## amorphous SiO2 with 4.1 OH per nm², C atom (in a molecule with no bond to the surface; bonded to H, N and 2 C; one of 2 alike) of intact adsorbed SiH3(NiPr2), coverage 0.69 per nm²
r²SCAN on r²SCAN+rVV10 geometries results
remark: one small patch, and a learned potential made the glass; the surface is metastable, as it has a lower form; at best metastable, as a reacted form is lower
Bader charge of C (ground state): 0.33 e
Bader charge of C (with the core hole, counting its charge): -0.72 e
adsorbate's gain of Bader electrons with the core hole (which overstates the charge transfer): 0.05
range of the initial-state C 1s shifts over the like atoms (highest less lowest): 0.29 eV